{"formula": "Tl segregated at the Σ5 (310)[001] symmetric tilt grain boundary in fcc Au", "case": "substitutional at the most compressed Au site, one solute per 0.54 nm²", "xc": "r²SCAN", "remark": "this method missed its lab check", "energy change on moving the solute from a substitutional site in bulk Au to the segregation site [eV]": -0.07}